Computed values

compound  space group  case  functional  remark  phonon frequency (below which 50% of the heat is carried) [THz]  phonon mean free path (below which 50% of the heat is carried) [nm]
cubic diamond (C)  -  As in an interstitial position (As(i)), charge +2, 1 unpaired electron, no free-carrier scattering, 1e20 defects/cm³, 300 K, relaxation-time approximation  HSE06 (partly with r2SCAN force constants) + T-matrix and Boltzmann transport  the same calculation in r2SCAN missed its lab check on dopants that give free carriers; leaves out scattering by the defect's spin or reorientation; from a small supercell, whose images affect the defect strongly  3.8  1400
4H-SiC  No. 186  substitutional Ti impurity at the Si site (Ti(Si)), 4H polytype, quasi-cubic (k) Si site, neutral, 1e20 defects/cm³, 300 K, relaxation-time approximation  r2SCAN + T-matrix and Boltzmann transport  this method missed its lab check  3.3  1100
cubic BP  -  substitutional As impurity at the B site (As(B)), charge +1, 1 unpaired electron, no free-carrier scattering, 1e20 defects/cm³, 300 K, relaxation-time approximation  HSE06 (partly with r2SCAN force constants) + T-matrix and Boltzmann transport  the same calculation in r2SCAN missed its lab check on dopants that give free carriers; leaves out scattering by the defect's spin or reorientation; from a small supercell, whose images affect the defect strongly  3.7  170
ZnInGaO4  No. 160  substitutional vanadium impurity at the Ga site, ordered model, charge +2, no free-carrier scattering, 1e20 defects/cm³, 300 K, relaxation-time approximation  HSE06 (partly with r2SCAN force constants) + T-matrix and Boltzmann transport  the same calculation in r2SCAN missed its lab check on dopants that give free carriers; the defect's scattering is probably a little low; the real, disordered material conducts heat much less well  1.7  200
GaP  -  substitutional As impurity at the Ga site (As(Ga)), neutral, 1e20 defects/cm³, 300 K, relaxation-time approximation  HSE06 (partly with r2SCAN force constants) + T-matrix and Boltzmann transport  the same calculation in r2SCAN missed its lab check; from a small supercell, whose images affect the defect strongly; the force constants are rough  2.3  110
rutile SnO2  P42/mnm  Ca on Sn's site, charge -2, no free-carrier scattering, 1e20 defects/cm³, 300 K, relaxation-time approximation  HSE06 (partly with r2SCAN force constants) + T-matrix and Boltzmann transport  the same calculation in r2SCAN missed its lab check on dopants that give free carriers; the defect's scattering is probably a little low  2.7  87
monoclinic HfO2  -  Ni in an interstitial position (Ni(i)), charge +2, no free-carrier scattering, 1e20 defects/cm³, 300 K, relaxation-time approximation  PBEsol (partly with r2SCAN force constants) + T-matrix and Boltzmann transport  the same calculation in r2SCAN missed its lab check on dopants that give free carriers; the defect's scattering is probably a little low; the host's anharmonic force constants fit less well than usual  2.1  42
c-BN  -  Ni in an interstitial position (Ni(i)), charge +2, 2 unpaired electrons, no free-carrier scattering, 1e20 defects/cm³, 300 K, relaxation-time approximation  HSE06 (partly with r2SCAN force constants) + T-matrix and Boltzmann transport  the same calculation in r2SCAN missed its lab check on dopants that give free carriers; the defect's scattering is probably a little low; leaves out scattering by the defect's spin or reorientation  5.2  320